GaS (R-3m) / r2SCAN meta-GGA / bulk modulus B 25 GPa [measured: GaS (P63/mmc): bulk modulus 37 GPa]
Au3Nb (I4/mmm, tetragonal) / r2SCAN meta-GGA / bulk modulus B 185 GPa
LiRu4Ta3 (I4/mmm, tetragonal) / r2SCAN meta-GGA / bulk modulus B 238 GPa
ScHfOs2 (Fm-3m) / DFT (PBEsol) / bulk modulus B 214 GPa
GeHfO4 (I41/amd, tetragonal) / r2SCAN meta-GGA / bulk modulus B 222 GPa [measured: GeHfO4 (I41/a): bulk modulus 242 GPa]
N3O2Sc5 (Immm, orthorhombic) / r2SCAN meta-GGA / bulk modulus B 200 GPa
NaB3As (P-3m1) / r2SCAN meta-GGA / bulk modulus B 56 GPa
As2O7Zn2 (P-3, trigonal) / r2SCAN+rVV10 / bulk modulus B 125 GPa
Si8TaW3 (P4/mmm, tetragonal) / r2SCAN meta-GGA / bulk modulus B 223 GPa
Cu3O2 (R-3m, rhombohedral) / r2SCAN meta-GGA / bulk modulus B 56 GPa
Au8Mg6ReSc3Sn9 (Imm2, orthorhombic) / r2SCAN meta-GGA / bulk modulus B 85 GPa
CaCs2I6Sn (P21/c, monoclinic) / r2SCAN+rVV10 / bulk modulus B 18 GPa
Ge2Pd (Pnnm, orthorhombic) / r2SCAN meta-GGA / bulk modulus B 113 GPa
I3Tm (Cmcm, orthorhombic) / r2SCAN+rVV10 / bulk modulus B 14 GPa
MgSc2Se4 (P21/c, monoclinic) / r2SCAN meta-GGA / bulk modulus B 56 GPa
Heusler Co2GaTi / r2SCAN meta-GGA / bulk modulus B 176 GPa